Calculated properties

Task: estimate the LAK result for rhombohedral AuSbTeSe (space group No. 160).
Answer: density of states within about 0.2 eV of the Fermi energy 0.312 states/eV per atom and ⟨v$_F$⟩ 9.048 10⁵ m/s

Q: What does LDA give for tetragonal Ti$_2$AgIn (space group No. 99)?
A: The density of states within about 0.2 eV of the Fermi energy is 0.996 states/eV per atom and the ⟨v$_F$⟩ is 2.575 10⁵ m/s.

Task: estimate the LDA result for trigonal zirconium(IV) telluride (space group No. 164).
Answer: density of states within about 0.2 eV of the Fermi energy 0.338 states/eV per atom and ⟨v$_F$⟩ 5.646 10⁵ m/s

Q: What does PBE+D3(BJ) give for hexagonal TaZrS$_4$ (space group No. 187)?
A: The density of states within about 0.2 eV of the Fermi energy is 0.445 states/eV per atom.

Task: estimate the WC result for trigonal Mo$_2$VN$_3$ (space group No. 164) (under 1.5 GPa).
Answer: density of states within about 0.2 eV of the Fermi energy 0.683 states/eV per atom

Q: What does PBEsol give for rhombohedral HfTi$_2$V$_2$N$_5$ (space group No. 166) (under uniaxial strain of +0.8% in the [0001] direction)?
A: The density of states within about 0.2 eV of the Fermi energy is 0.496 states/eV per atom, the E(ε) − E(0) is 0.627 meV per atom and the uniaxial stress (+ tensile, − compressive) is 2.883 GPa.

Task: estimate the PBEsol result for tetragonal SrAgNiAs$_2$ (space group No. 119).
Answer: density of states within about 0.2 eV of the Fermi energy 0.369 states/eV per atom

Q: What does PBEsol give for Ru6Ge2Si (space group P-6) (-1% biaxial strain in the (0001) plane)?
A: The density of states within about 0.2 eV of the Fermi energy is 0.800 states/eV per atom, the E(ε) − E(0) is 3.879 meV per atom and the average in-plane stress (tensile positive) is -4.455 GPa.